Calculations on KSmO$_2$ (R$\bar{3}$m, #166) with DFT (r2SCAN) yield a volume of 17.1 A^3/atom.

Calculations on Mg2Au3 (I4/mmm) with r2SCAN+rVV10 yield a volume of 17.2 A^3/atom.

With DFT (r2SCAN), we obtain for La$_{27}$Pt$_{17}$Si (P1, #1) a volume of 28.0 A^3/atom.

With DFT (r2SCAN), we obtain for Sr2MnSbO6 (I4/m) a volume of 12.4 A^3/atom.

Calculations on Zn$_2$TeI$_3$ (P2$_1$/c, #14) with r2SCAN+D4 yield a volume of 35.5 A^3/atom.

Calculations on Gd$_4$SiI$_5$ (C2/m, #12) with DFT (r2SCAN) yield a volume of 34.9 A^3/atom.

With DFT (r2SCAN), we obtain for V$_2$AuC (P6$_3$/mmc, #194) a volume of 12.4 A^3/atom.

Calculations on Ag$_2$MgGeO$_4$ (Pc, #7) with DFT (r2SCAN) yield a volume of 13.8 A^3/atom.

Calculations on Y$_6$Co$_2$In (Immm, #71) with DFT (r2SCAN) yield a volume of 25.8 A^3/atom.

Calculations on Ti$_6$SiC$_4$ (P6$_3$/mmc, #194) with DFT (r2SCAN) yield a volume of 12.0 A^3/atom.

Calculations on CaPbTe2 (P4/mmm) with r2SCAN+rVV10 yield a volume of 33.2 A^3/atom.

Calculations on TaNiLaSrO₆ (No. 8) with r2SCAN+U yield a volume of 12.6 A^3/atom.